DFT results

Ga2PtNiN in P4/mmm, at 10 GPa by HSE06 → elastic modulus C<sub>33</sub> 465.5 GPa, elastic modulus C<sub>44</sub> 14.04 GPa, polycrystalline Poisson's ratio ν (Hill average) 0.428
AlTaTi in No. 194 by PBEsol → elastic modulus C<sub>33</sub> 344.1 GPa, elastic modulus C<sub>44</sub> 73.84 GPa, polycrystalline Poisson's ratio ν (Hill average) 0.257, longitudinal sound velocity v<sub>l</sub> (polycrystalline) 5.652 km/s, transverse elastic wave velocity in the polycrystal 3.230 km/s, Debye temperature from elastic wave velocities 421.9 K
LuNaSe<sub>2</sub> in No. 166, in the NaGdSe<sub>2</sub> lattice by PBEsol → elastic modulus C<sub>33</sub> 50.34 GPa, elastic modulus C<sub>44</sub> 19.81 GPa, polycrystalline Poisson's ratio ν (Hill average) 0.205, longitudinal sound velocity v<sub>l</sub> (polycrystalline) 3.366 km/s, transverse elastic wave velocity in the polycrystal 2.050 km/s, Debye temperature from elastic wave velocities 229.2 K
Ba2TaGeO6 in P4/mmm by PBEsol → elastic modulus C<sub>33</sub> 170.1 GPa, elastic modulus C<sub>44</sub> 89.59 GPa, polycrystalline Poisson's ratio ν (Hill average) 0.225, longitudinal sound velocity v<sub>l</sub> (polycrystalline) 5.756 km/s, transverse elastic wave velocity in the polycrystal 3.429 km/s, Debye temperature from elastic wave velocities 475.6 K
BaMgO2 in P4/mmm by HSE06 → elastic modulus C<sub>33</sub> 176.4 GPa, elastic modulus C<sub>44</sub> 54.91 GPa, polycrystalline Poisson's ratio ν (Hill average) 0.270, longitudinal sound velocity v<sub>l</sub> (polycrystalline) 5.793 km/s, transverse elastic wave velocity in the polycrystal 3.253 km/s, Debye temperature from elastic wave velocities 422.9 K
Ga<sub>2</sub>Rh<sub>2</sub>YMg in No. 164 by r2SCAN → elastic modulus C<sub>33</sub> 140.4 GPa, elastic modulus C<sub>44</sub> 57.73 GPa, polycrystalline Poisson's ratio ν (Hill average) 0.282, longitudinal sound velocity v<sub>l</sub> (polycrystalline) 5.029 km/s, transverse elastic wave velocity in the polycrystal 2.773 km/s, Debye temperature from elastic wave velocities 353.9 K
SrY3Mg4 in P4/mmm by PBEsol → elastic modulus C<sub>33</sub> 47.25 GPa, elastic modulus C<sub>44</sub> 31.73 GPa, polycrystalline Poisson's ratio ν (Hill average) 0.280, longitudinal sound velocity v<sub>l</sub> (polycrystalline) 4.287 km/s, transverse elastic wave velocity in the polycrystal 2.371 km/s, Debye temperature from elastic wave velocities 258.0 K
HfIn<sub>2</sub>C in No. 194 by BEEF-vdW → elastic modulus C<sub>33</sub> 164.3 GPa, elastic modulus C<sub>44</sub> 28.36 GPa, polycrystalline Poisson's ratio ν (Hill average) 0.343, longitudinal sound velocity v<sub>l</sub> (polycrystalline) 3.832 km/s, transverse elastic wave velocity in the polycrystal 1.874 km/s, Debye temperature from elastic wave velocities 235.0 K